With HSE06 with spin-orbit coupling, we obtain for cubic H₃LiPb (Pm3̄m) a calculated band gap of 0.0 eV.